Computed values

compound, case, method, remark, result
gas-phase reaction Rh(CH2CHCHCH2)Cp → RhCp + CH2CHCHCH2, -, RPBE//PBE0-D3(BJ), not checked against measurements, ΔH_298K of reaction 277.9 kJ/mol
gas-phase reaction Al(Me-amd)(CH3)2 → Al(CH3NC(CH3)NCH2)(CH3)2 + H, "Me-amd: N,N'-dimethylacetamidinate", ωB97M(2)//PBE0-D3(BJ), not checked against measurements, ΔH_298K of reaction 369.0 kJ/mol
gas-phase oxidative-addition pathway from IrCl3 + NH3 to IrH(NH2)Cl3, -, PW6B95-D3(BJ)//ωB97X-D3(BJ), the same calculation in ωB97M-V missed its lab check on transition metals' reaction enthalpies; a ground state's spin is unsure; strong spin-orbit coupling is left out, 298 K reaction enthalpy -39.4 kJ/mol
gas-phase reaction GaH2(NEtMe) → GaH2(NHMe) + C2H4, -, PBE0-D3(BJ), not checked against measurements, "ΔH_298K for the reaction 91.0 kJ/mol; ΔrS(298 K, 1 bar) 158 J/(mol K)"
the gas-phase reaction Co(Me-amd)2 → Co(CH3NC(CH3)N)(Me-amd) + CH3, "Me-amd: N,N'-dimethylacetamidinate", PBE0-D3(BJ), not checked against measurements; a ground state's spin is unsure, ΔH_298K of reaction 317.2 kJ/mol; entropy change of the reaction at 298 K and 1 bar 145 J/(mol K)
gas-phase reaction TaI3 → TaI2 + I, -, RPBE//PBE0-D3(BJ), not checked against measurements; a ground state's spin is unsure, ΔH_298K of reaction 297.5 kJ/mol
gas-phase reaction Hf(OtBu)4 + HF → HfF(OtBu)3 + tBuOH, -, ωB97M-V//PBE0-D3(BJ), not checked against measurements, ΔH_298K for the reaction -43.0 kJ/mol; Gibbs free energy of reaction at 298 K and 1 bar -43 kJ/mol; Gibbs free energy of reaction at 500 K and 1 bar -46 kJ/mol; Gibbs free energy of reaction at 700 K and 1 bar -49 kJ/mol
the gas-phase reaction Al(CH3CH2CH2CH2)(CH3)2 → AlH(CH3)2 + CH3CH2CHCH2, -, r2SCAN+rVV10//PBE0-D3(BJ), the same calculation in ωB97M-V missed its lab check, ΔH_298K of reaction 123.0 kJ/mol
gas-phase abstraction Ru(EtCp)2 + CH3 → Ru(cyclo[C(CH2CH2)CHCHCHCH])(EtCp) + CH4, -, r2SCAN-D4//ωB97X-D3(BJ), the same calculation in ωB97M-V missed its lab check on transition metals' reaction enthalpies, 298 K reaction enthalpy -18.9 kJ/mol
the gas-phase reaction IrF4 → IrF3 + F, -, ωB97M(2)//PBE0-D3(BJ), not checked against measurements, ΔH_298K of reaction 375.8 kJ/mol
the gas-phase reaction ZrCp2Cl2 + NH3 → ZrCp2Cl(NH2) + HCl, -, PBE0-D3(BJ), not checked against measurements, "ΔH_298K for the reaction 100.3 kJ/mol; ΔrS(298 K, 1 bar) 2 J/(mol K)"
gas-phase reaction AlH2F → AlH + HF, -, optB88-vdW//PBE0-D3(BJ), the same calculation in ωB97M-V missed its lab check, ΔH_298K of reaction 301.2 kJ/mol
gas-phase reaction SiH3OC(CF3)(CHC(CF3)(O)) → SiH3OC(CF3)(CHCO) + CF3, -, optB88-vdW//PBE0-D3(BJ), not checked against measurements, ΔH_298K of reaction 316.0 kJ/mol
gas-phase reaction B(OiPr)3 + HF → BF(OiPr)2 + iPrOH, -, r2SCAN-D4//PBE0-D3(BJ), not checked against measurements, ΔH_298K for the reaction -14.4 kJ/mol
gas-phase reaction CoI2 → Co + I2, -, CCSD(T)//PBE0-D3(BJ), not checked against measurements; spin-orbit coupling is treated only roughly, ΔH_298K of reaction 377.3 kJ/mol
gas-phase reaction Zn(OEt)2 + H2S → Zn(OEt)(SH) + EtOH, -, ωB97M-V//PBE0-D3(BJ), not checked against measurements, ΔH_298K for the reaction -59.4 kJ/mol; Gibbs free energy of reaction at 298 K and 1 bar -69 kJ/mol; Gibbs free energy of reaction at 500 K and 1 bar -76 kJ/mol; Gibbs free energy of reaction at 700 K and 1 bar -84 kJ/mol
gas-phase reaction Mg(hfac)2 + H2O → Mg(OH)(hfac) + Hhfac, hfac: hexafluoroacetylacetonato, ωB97M(2)//PBE0-D3(BJ), not checked against measurements, ΔH_298K for the reaction 158.0 kJ/mol
the gas-phase reaction SiCl(CH3)3 → SiCl(CH3)2 + CH3, -, RPBE//PBE0-D3(BJ), not checked against measurements, ΔH_298K of reaction 338.5 kJ/mol
gas-phase ligand exchange Cu(P(CH3)3)Cp + AlH3 → CuH(P(CH3)3) + AlH2Cp, -, r2SCAN-D4//ωB97X-D3(BJ), not checked against measurements, 298 K reaction enthalpy 36.4 kJ/mol
gas-phase reaction Ba(OiPr)2 → Ba(OH)(OiPr) + propene, -, r2SCAN-D4//PBE0-D3(BJ), not checked against measurements, ΔH_298K for the reaction 68.2 kJ/mol
the gas-phase reaction SiBr4 → SiBr3 + Br, -, CCSD(T)//PBE0-D3(BJ), -, ΔH_298K of reaction 366.7 kJ/mol
the gas-phase reaction GaCp + H2O → Ga(OH) + CpH, -, ωB97M-V//PBE0-D3(BJ), not checked against measurements, ΔH_298K for the reaction 46.2 kJ/mol; Gibbs free energy of reaction at 298 K and 1 bar 38 kJ/mol; Gibbs free energy of reaction at 500 K and 1 bar 32 kJ/mol; Gibbs free energy of reaction at 700 K and 1 bar 27 kJ/mol
gas-phase reaction SiCl3CH2CHCH2 → CH2CHCH2Cl + SiCl2, -, r2SCAN-D4//PBE0-D3(BJ), not checked against measurements, ΔH_298K of reaction 322.3 kJ/mol
oxidative insertion of Ru(dmbd)(CO)2 into NH3 affording RuH(dmbd)(NH2)(CO)2 in the gas phase, "dmbd: 2,3-dimethylbutadiene", PW6B95-D3(BJ)//ωB97X-D3(BJ) (ωB97X-V for some structures), "the same calculation in ωB97M-V missed its lab check on transition metals' reaction enthalpies; a species has a lower, rearranged form", 298 K reaction enthalpy 45.0 kJ/mol
gas-phase abstraction Pt(CH3)2(cod) + OH → Pt(CH2)(CH3)(cod) + H2O, "cod: 1,5-cyclooctadiene", ωB97M-V//ωB97X-D3(BJ), this method missed its lab check on transition metals' reaction enthalpies, 298 K reaction enthalpy -84.7 kJ/mol; Gibbs free energy of reaction at 100 °C and 1 bar -89.6 kJ/mol; Gibbs free energy of reaction at 200 °C and 1 bar -91.0 kJ/mol; Gibbs free energy of reaction at 300 °C and 1 bar -92.5 kJ/mol; Gibbs free energy of reaction at 400 °C and 1 bar -94.0 kJ/mol
gas-phase reaction AlMe2(OiPr) → AlMe2(OH) + propene, -, r2SCAN-D4//PBE0-D3(BJ), not checked against measurements, ΔH_298K for the reaction 61.6 kJ/mol
gas-phase reaction Mo((CH3)3CN)2Cl2 → Mo(CH3C(CH3)N)((CH3)3CN)Cl2 + CH3, -, rev-vdW-DF2//PBE0-D3(BJ), not checked against measurements, ΔH_298K of reaction 256.3 kJ/mol
gas-phase reaction between NiCl2 and atomic H yielding NiCl and HCl by abstraction, -, PW6B95-D3(BJ)//ωB97X-D3(BJ), the same calculation in ωB97M-V missed its lab check on transition metals' reaction enthalpies, 298 K reaction enthalpy -77.4 kJ/mol
vapor-phase conversion of SiHCl3 and AlH3 into SiH2Cl2 and AlH2Cl by exchange of ligands, -, ωB97M-V//ωB97X-D3(BJ), not checked against measurements, 298 K reaction enthalpy -68.3 kJ/mol; Gibbs free energy of reaction at 100 °C and 1 bar -75.2 kJ/mol; Gibbs free energy of reaction at 200 °C and 1 bar -77.0 kJ/mol; Gibbs free energy of reaction at 300 °C and 1 bar -78.7 kJ/mol; Gibbs free energy of reaction at 400 °C and 1 bar -80.4 kJ/mol
gas-phase reaction Al(CH3)BrCl → AlBrCl + CH3, -, optB88-vdW//PBE0-D3(BJ), not checked against measurements, ΔH_298K of reaction 323.0 kJ/mol
gas-phase reaction GaMe2(nPr) → GaHMe2 + propene, -, r2SCAN-D4//PBE0-D3(BJ), not checked against measurements, ΔH_298K for the reaction 103.9 kJ/mol
gas-phase reaction BH2I → BH2 + I, -, RPBE//PBE0-D3(BJ), not checked against measurements, ΔH_298K of reaction 340.7 kJ/mol